formula, symmetry, theory, result
La3Cu4Zn4, Immm, r2SCAN meta-GGA, plasma frequency 4.23 eV; RMS Fermi velocity 4.85 ×10⁵ m/s; resistivity–mean free path product (ρλ) 14.2 ×10⁻¹⁶ Ω m²; lowest free-carrier plasma energy 3.49 eV; largest principal value of ωp 4.63 eV; product of resistivity and electron mean free path along the most favourable axis 12.0 ×10⁻¹⁶ Ω m²
Mg3PtCu2, P-3m1, r2SCAN meta-GGA, plasma frequency 7.07 eV; RMS Fermi velocity 9.98 ×10⁵ m/s; resistivity–mean free path product (ρλ) 10.1 ×10⁻¹⁶ Ω m²; lowest free-carrier plasma energy 6.94 eV; largest principal value of ωp 7.14 eV; product of resistivity and electron mean free path along the most favourable axis 9.91 ×10⁻¹⁶ Ω m²
ZrCo6Ge6, Immm, r2SCAN meta-GGA, plasma frequency 2.94 eV; RMS Fermi velocity 2.76 ×10⁵ m/s; resistivity–mean free path product (ρλ) 18.9 ×10⁻¹⁶ Ω m²; lowest free-carrier plasma energy 1.68 eV; largest principal value of ωp 4.37 eV; product of resistivity and electron mean free path along the most favourable axis 9.67 ×10⁻¹⁶ Ω m²
YMg2, Fd-3m, r2SCAN meta-GGA, plasma frequency 3.77 eV; RMS Fermi velocity 3.73 ×10⁵ m/s; resistivity–mean free path product (ρλ) 13.6 ×10⁻¹⁶ Ω m²
Mg3Pt, P63cm, r2SCAN meta-GGA, plasma frequency 4.73 eV; RMS Fermi velocity 6.11 ×10⁵ m/s; resistivity–mean free path product (ρλ) 14.6 ×10⁻¹⁶ Ω m²; lowest free-carrier plasma energy 4.65 eV; largest principal value of ωp 4.77 eV; product of resistivity and electron mean free path along the most favourable axis 14.0 ×10⁻¹⁶ Ω m²
YbRh2SiP, I4mm, r2SCAN meta-GGA, plasma frequency 3.47 eV; RMS Fermi velocity 3.59 ×10⁵ m/s; resistivity–mean free path product (ρλ) 15.4 ×10⁻¹⁶ Ω m²; lowest free-carrier plasma energy 3.18 eV; largest principal value of ωp 3.98 eV; product of resistivity and electron mean free path along the most favourable axis 12.2 ×10⁻¹⁶ Ω m²
Pd3Se, Cmcm, r2SCAN meta-GGA, plasma frequency 3.59 eV; RMS Fermi velocity 4.08 ×10⁵ m/s; resistivity–mean free path product (ρλ) 17.0 ×10⁻¹⁶ Ω m²; lowest free-carrier plasma energy 3.42 eV; largest principal value of ωp 3.75 eV; product of resistivity and electron mean free path along the most favourable axis 16.0 ×10⁻¹⁶ Ω m²
Ta3V3C, Fd-3m, r2SCAN meta-GGA, plasma frequency 1.79 eV; RMS Fermi velocity 1.39 ×10⁵ m/s; resistivity–mean free path product (ρλ) 24.1 ×10⁻¹⁶ Ω m²
InCr4Se8, F-43m, r2SCAN meta-GGA, plasma frequency 0.88 eV; RMS Fermi velocity 0.99 ×10⁵ m/s; resistivity–mean free path product (ρλ) 67.9 ×10⁻¹⁶ Ω m²; spin polarisation of the current 100 %
CaPt4Sn, F-43m, r2SCAN meta-GGA, plasma frequency 3.57 eV; RMS Fermi velocity 3.86 ×10⁵ m/s; resistivity–mean free path product (ρλ) 15.5 ×10⁻¹⁶ Ω m²
Y3Pt4Ga2, C2/m, r2SCAN meta-GGA, plasma frequency 3.83 eV; RMS Fermi velocity 4.12 ×10⁵ m/s; resistivity–mean free path product (ρλ) 15.4 ×10⁻¹⁶ Ω m²; lowest free-carrier plasma energy 2.82 eV; largest principal value of ωp 5.05 eV; product of resistivity and electron mean free path along the most favourable axis 9.50 ×10⁻¹⁶ Ω m²
Zr4Ru5In, P4/mmm, r2SCAN meta-GGA, plasma frequency 4.06 eV; RMS Fermi velocity 7.06 ×10⁵ m/s; resistivity–mean free path product (ρλ) 21.9 ×10⁻¹⁶ Ω m²; lowest free-carrier plasma energy 3.23 eV; largest principal value of ωp 4.42 eV; product of resistivity and electron mean free path along the most favourable axis 18.6 ×10⁻¹⁶ Ω m²